r2SCAN meta-GGA gives a Pd_Cu center in L12-ordered CuAu₃ (substituted fraction x = 1/8) a substitutional energy of -0.22 eV. r2SCAN meta-GGA predicts that a Ni_Ti center in LiNbO3-type zinc metatitanate (space group R3c, no. 161) (substituted fraction x = 1/8) has a substitutional energy of 8.11 eV. SevenNet-l3i5 (machine-learned potential) predicts that a P_S center (5-fold site) in CuURbS₃ (space group Cmcm, no. 63) (substituted fraction x = 1/18) has a substitutional energy of 1.63 eV. SevenNet-l3i5 (machine-learned potential) gives a C_N center in IrSrBN (space group P4/nmm, no. 129) (substituted fraction x = 1/8) a substitutional energy of 3.44 eV. r2SCAN meta-GGA predicts that Au substituting for Ag in ScAg2In (space group Fm-3m) (1 in 16) has a substitutional energy of -0.77 eV. r2SCAN+SOC gives Hg substituting for Zn (site 2 of 2) in La4Zn3Si5 (space group P-6m2) (1 in 9) (remark: doubtful: it includes the strain energy of another functional's geometry) a substitutional energy of 0.16 eV. r2SCAN+rVV10 gives an In_Zn center in ZnSr₂TeO₆ (space group C2/m, no. 12) (substituted fraction x = 1/4) a substitutional energy of 0.81 eV. DFT (PBEsol) predicts that a P_S center (site 2 of 2) in Mn₂LaBaS₅ (space group P4/mmm, no. 123) (substituted fraction x = 1/20) (remark: not the ground state) has a substitutional energy of 1.77 eV. DFT (PBEsol) predicts that a Sn_Ge center in Pd₇Ge (space group Fm3̄m, no. 225) (substituted fraction x = 1/4) has a substitutional energy of -0.53 eV. SCAN gives a Sb_Zr center (site 2 of 2) in Zr₃Mg₂O₈ (space group C2/m, no. 12) (substituted fraction x = 1/6) (remark: doubtful: it includes the strain energy of another functional's geometry) a substitutional energy of 7.72 eV. r2SCAN+SOC gives Ge substituting for Sb in SrCu2SnSb2 (space group P-3m1) (1 in 8) a substitutional energy of 0.53 eV. HSE06 hybrid DFT gives an Al_Ge center (next to 2 Ni, 2 Pt and 6 Ti) in NiPt₂Ti₃Ge₃ (space group Imm2, no. 44) (substituted fraction x = 1/12) (remark: doubtful: it includes the strain energy of another functional's geometry) a substitutional energy of 0.97 eV.